Calculated properties

[r2SCANh] yttrium scandium oxide (YSc₃O₆) (space group #11): E_form = -3.85 eV atom⁻¹
[r2SCAN+rVV10] platinum indium germanide (PtInGe) (space group #129), (1 0 2) surface: work function Φ = 4.66 eV
[r²SCAN] TiSn9O20 (space group C2/m): bulk modulus B = 210 GPa
[r²SCAN] rubidium copper tin telluride (Rb₂Cu₂SnTe₄) (space group #42): rigidity modulus = 14 GPa, E-modulus = 36 GPa
[r2SCAN+rVV10] barium beryllium phosphide (BaBe₂P₂) (space group #139): volume per atom = 18.0 Å³ per atom
[Boltzmann equation in r2SCAN] wurtzite-stannite copper cadmium germanium sulfide: ratio of coherence conductivity κ_c to total lattice thermal conductivity κ_L at room temperature (BTE with the r2SCAN functional) = 2.72 %, lattice thermal conductivity anisotropy ratio κ_max/κ_min at room temperature (BTE, r2SCAN) = 1.27, κ_lat along the lowest-conductivity axis (T = 300 K, BTE, r²SCAN) = 3.88 W/m·K, average frequency-normalised phonon linewidth at room temperature (Boltzmann transport, r2SCAN) = 2.69 %, orientation-averaged phonon thermal conductivity at room temperature from r²SCAN Boltzmann transport calculations = 4.52 W/m·K
[PBEsol, for the best-conducting or the mean polarisation] Pd5InAl2 (space group I4/mmm), wavelength: 633, thickness: 10 (remark: above a zero of ε1 at 3.65 eV that is too damped to count): lowest plasmon energy for the electric field along the most conductive direction or averaged over directions = 14.36 eV
[r²SCAN] Ba-Sr-Bi compound Ba₂Sr₃Bi₃ (space group #193): theoretical electronic band gap = 0.00 eV
[the Boltzmann equation for a metal (r2SCAN, scaled by Ziman's formula, with PBEsol's spin-orbit correction)] vanadium tungsten carbide (VW₂C₂) (space group #166): r2SCAN Ziman electron-phonon resistivity at 77 K, SOC-corrected where applicable = 5.87 μΩ cm
[r2SCAN+rVV10, Reuss's bound at 300 K] GaVF6 (space group R-3): Reuss bulk modulus at room temperature from dispersion-corrected r2SCAN = 32.9 GPa
[r²SCAN] Ni9 Sb2 Si1 (space group #166): total magnetic moment per atom = 0.00 Bohr magnetons per atom
[r²SCAN] Hf-Pd compound Hf₂Pd (space group #140), (3 3 2) surface: surface energy γ = 1.88 J/m²
[r²SCAN] titanium aluminum germanide (TiAlGe) (space group #63): rigidity modulus = 84 GPa, E-modulus = 203 GPa
[r2SCAN+DMFT at 600 K with no U on the anions, paramagnetic, from the conductivity under 0.5 eV] titanium nitride (Ti₃N₂) (space group #71): DMFT plasma energy from the partial conductivity sum rule with a cutoff of 0.5 eV = 4.24 eV
[r2SCANh] ZnHfN2 (space group P3m1): static relative permittivity = 31.8
[r²SCAN] vanadium gallium carbide (V₅Ga₂C₃) (space group #166): bulk modulus B = 204 GPa
[HSE06] rubidium indium sulfide (RbIn₃S₅) (space group #10) (remark: without LO-TO splitting): maximum zone-center phonon frequency (no LO-TO splitting) = 352 1/cm
[DD-r2SCANH with spin-orbit coupling] MgPo (space group F-43m): theoretical electronic band gap = 1.71 eV
[r²SCAN] bcc elemental terbium (remark: 4f moments left out): total magnetic moment per atom = 0.00 Bohr magnetons per atom [experiment: Tb (P63/mmc): saturation moment per atom 9.24 μB (extrapolated to 0 K)]
[Boltzmann equation in r2SCAN, with O's mass set to 48] CdZn2O3 (space group Cc), temperature: 300, mass of: O, mass: 48.0: directionally averaged κ_L at room temperature from the r2SCAN phonon BTE with one element's mass altered = 7.86 W/m·K, maximum directional κ_L at room temperature from the r2SCAN phonon Boltzmann transport equation with one element's mass modified = 8.48 W/m·K, lattice thermal conductivity along the least conductive direction at room temperature (BTE, r2SCAN, one element's atomic mass modified) = 7.09 W/m·K, ratio of κ_ph along the most conductive direction to that along the least conductive at room temperature with one element assigned a different mass (Boltzmann transport, r²SCAN meta-GGA) = 1.20, r2SCAN BTE isotope-pure κ_ph at room temperature, averaged over directions, with one element assigned a different mass = 8.00 W/m·K, average phonon linewidth-to-frequency ratio at room temperature from the r2SCAN Boltzmann transport equation with the mass of one element modified = 1.31 %
[r2SCAN+rVV10] Pd-Ag-Bi compound Pd₃AgBi (space group #8), (2 0 -1) surface: surface energy γ = 1.29 J/m²
[HSEsol] Bi2 Ge3 O9 (space group #176): E_form = -1.60 eV atom⁻¹
[r2SCAN, with independent particles] MnP-type MoAs (space group Pnma): optical constant k of the film at 365 nm = 2.38, index of refraction of the film at 365 nm = 3.32
[r²SCAN] silver magnesium aluminum telluride (AgMg₂AlTe₄) (space group #121): ρ = 4.46 g cm⁻³, signed distance to the hull of all other phases (positive above) = 5 meV atom⁻¹, atomisation energy per atom = 3.11 eV atom⁻¹
[Ziman's formula (on r2SCAN's electron-phonon coupling, with PBEsol's spin-orbit correction)] antiperovskite Y₃SnC: phonon-limited TCR at room temperature (r2SCAN, including any SOC correction) = 0.378 % per K
[r2SCAN, from the optical spectrum] TiReSi (space group P-62m): Drude plasma energy ħω_p = 2.28 eV
[r²SCAN] Ca-Zn compound Ca₃Zn (space group #63) (remark: the magnetic order is undecided): largest atomic magnetic moment = 0.10 Bohr magnetons, J_s = 0.02 T, abs((N_↑ − N_↓)/(N_↑ + N_↓)) at E_F = 2 %
[r²SCAN] hafnium zinc carbide (Hf₃Zn₃C) (space group #227): volume per atom = 15.6 Å³ per atom
[r2SCAN+DMFT at 600 K with a fixed double counting] Mn-Fe-Co compound Mn₆FeCo₅ (space group #71): light transmittance τ_v (metal film, thickness 10 nm, DMFT) = 18 %, E_g from paramagnetic DMFT optics = 0.0 eV, DMFT optical spectral weight below 0.5 eV relative to band theory = 41 %, optical absorption coefficient α at λ = 5000 nm (DMFT) = 30.4 per μm, reflectance at a wavelength of 5000 nm from dynamical mean-field theory = 85 %, DMFT solar absorptance of a flat surface = 31.2 %
[r²SCAN] CaZn5 (space group P6/mmm), (20-21) surface: surface energy γ = 1.04 J/m²
[r2SCAN+rVV10] titanium technetium antimonide (TiTc₂Sb) (space group #225): total magnetic moment per atom = 0.00 Bohr magnetons per atom
[r2SCAN+rVV10] B1 Ba1 Bi1 O4 (1 0 1) (space group #62): surface energy γ = 0.46 J/m²